DFT results

When Y5ScPd6 [Immm] is calculated with DFT-r2SCAN, the bandwidth of hyperbolic dispersion is 0.00 eV and the average interband ε₂ between 800 and 2500 nm is 8.5.

When Ni12GeSb3 [P4/mmm] is calculated with DFT-r2SCAN, the bandwidth of hyperbolic dispersion is 0.00 eV and the average interband ε₂ between 800 and 2500 nm is 39.

When LaScS2 [R-3m] is calculated with DFT-r2SCAN, the bandwidth of hyperbolic dispersion is 0.00 eV and the average interband ε₂ between 800 and 2500 nm is 13.

When Hf2GaAl6 [C2/m] is calculated with DFT-r2SCAN, the bandwidth of hyperbolic dispersion is 0.00 eV and the average interband ε₂ between 800 and 2500 nm is 45.

We ran DFT-r2SCAN on Ca2Pt3CuSi4 [P-4m2] and found that its bandwidth of hyperbolic dispersion is 0.00 eV and its average interband ε₂ between 800 and 2500 nm is 41.

When Sr2Cu2Si [C2/c] is calculated with DFT-r2SCAN, the bandwidth of hyperbolic dispersion is 0.00 eV and the average interband ε₂ between 800 and 2500 nm is 36.

When Pd5Sb2Te2 [C2/m] is calculated with DFT-r2SCAN, the bandwidth of hyperbolic dispersion is 0.00 eV and the average interband ε₂ between 800 and 2500 nm is 52.

When Hf2NbAl [P4/mmm] is calculated with DFT-r2SCAN, the bandwidth of hyperbolic dispersion is 0.00 eV and the average interband ε₂ between 800 and 2500 nm is 39.

We ran DFT-r2SCAN on La2MgGa [Cmcm] and found that its bandwidth of hyperbolic dispersion is 0.00 eV and its average interband ε₂ between 800 and 2500 nm is 41.

We ran DFT-r2SCAN on ThNi2H2 [P6/mmm] and found that its bandwidth of hyperbolic dispersion is 0.00 eV and its average interband ε₂ between 800 and 2500 nm is 41.

We ran DFT-r2SCAN on Ti2AgZn [P4mm] and found that its bandwidth of hyperbolic dispersion is 0.00 eV and its average interband ε₂ between 800 and 2500 nm is 39.

When LaAu4Zn2Al [R-3m] is calculated with DFT-r2SCAN, the bandwidth of hyperbolic dispersion is 0.00 eV and the average interband ε₂ between 800 and 2500 nm is 44.

We ran r2SCAN+rVV10 on Ba2RhPt3Bi4 [P-4m2] and found that its bandwidth of hyperbolic dispersion is 0.00 eV and its average interband ε₂ between 800 and 2500 nm is 27.

We ran DFT-r2SCAN on FeNiP [I-4m2] and found that its bandwidth of hyperbolic dispersion is 0.00 eV and its average interband ε₂ between 800 and 2500 nm is 41.

When Ta2Nb3In [P4/mmm] is calculated with DFT-r2SCAN, the bandwidth of hyperbolic dispersion is 0.00 eV and the average interband ε₂ between 800 and 2500 nm is 51.

We ran DFT-r2SCAN on La2Pd3Sn4Ge [P-4m2] and found that its bandwidth of hyperbolic dispersion is 0.00 eV and its average interband ε₂ between 800 and 2500 nm is 35.